Computed values

| Compound | Symmetry | Functional | a-axis lattice constant [angstrom] | Cell length c [angstrom] |
|---|---|---|---|---|
| Cs2CuCo3F12 | R-3m | PBE+U | 7.415 | 17.86 |